Benchmark for Cu2SiS3 (Cc)

Lattice thermal conductivity at 300 K: expt.: 1.2 W/(m K) (thermal conductivity, low-temperature allotrope, polycrystal, 298 K) | calculated: Boltzmann equation in PET-MAD, on a structure that the potential relaxed and DFT didn't, by the Boltzmann equation in a learned potential 2.83 W/(m K)